DFT results

- amorphous InGaZnO4 of low density (4.75 g/cm³), O atom (bonded to 1 In, 1 Ga and 1 Zn; to 2 In, 1 Ga and 1 Zn without the defect; 3.86 Å from the defect) at an O vacancy holding two H (charge +2; as one H on metal and a hydroxyl; the missing O was bonded to 2 In and 1 Zn; nearest metals In at 2.0 Å, Zn at 2.5 Å, Zn at 2.8 Å, Zn at 3.7 Å and Ga at 4.0 Å): r2SCAN (remark: such values missed their lab check; a learned potential made the glass; includes a lasting rearrangement of the glass) quadrupole coupling C_Q of ¹⁷O 4.84 MHz, field-gradient asymmetry η 0.66